Calculated properties

When monoclinic Ge₁₀SiSn (space group No. 6) is calculated with GFN1-xTB (tight binding), the min. optical phonon freq. at Γ (imag. as negative) is 37.82 cm-1.
When tetragonal AlKO₆ScTa (space group No. 99) is calculated with MACE-MPA-0 (machine-learned potential), the min. optical phonon freq. at Γ (imag. as negative) is -145.6 cm-1.
When tetragonal BaHf₂O₆Pb (space group No. 123) is calculated with PBEsol, the min. optical phonon freq. at Γ (imag. as negative) is -75.03 cm-1.
When orthorhombic MnNiO₄Zn (space group No. 74) is calculated with PET-OMat-S (machine-learned potential), the min. optical phonon freq. at Γ (imag. as negative) is 138.8 cm-1.
We ran PBE+D3(BJ) on hexagonal ordered W₀.₅Mo₀.₅Se₂ (space group No. 187) (-1.2% biaxial strain in the (0001) plane) and found that its min. optical phonon freq. at Γ (imag. as negative) is 29.48 cm-1, its average electronic part of the relative permittivity is 13.70 and its polarization-averaged long-wavelength refractive index is 3.702.
When rhombohedral ordered CdSe₀.₂Te₀.₈ (space group No. 160) is calculated with Stillinger-Weber (force field), the min. optical phonon freq. at Γ (imag. as negative) is 31.01 cm-1.
When AuInS2 (space group P3m1) is calculated with PBE, the min. optical phonon freq. at Γ (imag. as negative) is 25.58 cm-1.
When ZrTiC2 (space group C2/m) is calculated with PET-OMAD-S (machine-learned potential), the min. optical phonon freq. at Γ (imag. as negative) is 204.7 cm-1.
When GaAlAs2 (space group R3m) is calculated with PBEsol, the min. optical phonon freq. at Γ (imag. as negative) is 53.62 cm-1.
When trigonal Si₅Sn (space group No. 156) (+1% biaxial strain in the (0001) plane, other dimensions held) is calculated with GFN1-xTB (tight binding), the min. optical phonon freq. at Γ (imag. as negative) is 53.46 cm-1.
We ran PET-OMat-S (machine-learned potential) on cubic Pb₃Y (space group No. 221) and found that its min. optical phonon freq. at Γ (imag. as negative) is 61.73 cm-1.
We ran PBE on Ti2Ni2GaP (space group R3m) and found that its min. optical phonon freq. at Γ (imag. as negative) is 138.5 cm-1.
We ran SevenNet-l3i5 (machine-learned potential) on Sn2InTaO6 (space group P4/mmm) and found that its min. optical phonon freq. at Γ (imag. as negative) is -209.8 cm-1.
We ran PBE+D3(BJ) on NaCl-type LaP (+3% biaxial strain in the (001) plane) and found that its min. optical phonon freq. at Γ (imag. as negative) is 133.1 cm-1.
When tetragonal Al₂CoRu (space group No. 123) is calculated with PBEsol, the min. optical phonon freq. at Γ (imag. as negative) is 183.1 cm-1.
When orthorhombic Al₂TiW (space group No. 47) is calculated with PBEsol, the min. optical phonon freq. at Γ (imag. as negative) is 32.45 cm-1.
When a nanosheet of PbSe₂Zn is calculated with LDA, the min. optical phonon freq. at Γ (imag. as negative) is 24.01 cm-1.
We ran SevenNet-0 (machine-learned potential) on trigonal Al₃CuNi (space group No. 156) and found that its min. optical phonon freq. at Γ (imag. as negative) is 109.6 cm-1.
When Ag3CuIn4 (space group Pmm2) is calculated with PET-OMat-S (machine-learned potential), the min. optical phonon freq. at Γ (imag. as negative) is 37.39 cm-1.
When MgZnTe2 (space group P-4m2) is calculated with LDA (remark: doubtful), the min. optical phonon freq. at Γ (imag. as negative) is 65.38 cm-1.
When hexagonal MnNiO₆Y₂ (space group No. 187) is calculated with MACE-MPA-0 (machine-learned potential), the min. optical phonon freq. at Γ (imag. as negative) is 95.74 cm-1.
We ran LDA on gamma-GaSe (+2.4% biaxial strain in the (0001) plane, other dimensions held) and found that its min. optical phonon freq. at Γ (imag. as negative) is 57.28 cm-1.
We ran PET-OMAD-S (machine-learned potential) on hexagonal STi (space group No. 194) and found that its min. optical phonon freq. at Γ (imag. as negative) is 238.3 cm-1.
We ran MACE-MPA-0 (machine-learned potential) on Na12In2CuAgO8 (space group Amm2) and found that its min. optical phonon freq. at Γ (imag. as negative) is 35.32 cm-1.